DFT results

According to r2SCAN, wurtzite gallium monoarsenide has a longitudinal wave velocity of the polycrystalline aggregate of 5.055 km s⁻¹, a shear sound speed (polycrystalline) of 2.988 km s⁻¹ and a Debye temperature derived from elastic moduli of 347.8 K. Experiment gives GaAs (F-43m) a transverse speed of sound of 3.35 km/s (300 K) and a Debye temperature of 344 K (0 K). Experiment gives GaAs (cubic, F-43m) a longitudinal speed of sound of 5.2 km/s.
According to HSE06@PBE, Bi2OTe2 (P4/nmm, #129) has a calculated E_gap of 1.07 eV.